First-principles data

Q: What does LAK on r2SCAN geometries give for an O atom (bonded to 3 In and 1 Zn; 3.95 Å from the defect) at interstitial H (charge -1; as H on metal; nearest metals Ga at 1.6 Å, Ga at 2.5 Å, In at 2.7 Å, Ga at 3.2 Å and Ga at 3.8 Å) in a-InGaZnO4 at a low density of 5.24 g/cm³ (remark: such values missed their lab check; a learned potential made the glass; usually not the lowest form at this charge)?
A: The ¹⁷O NMR quadrupolar coupling parameter C_Q is -2.33 MHz.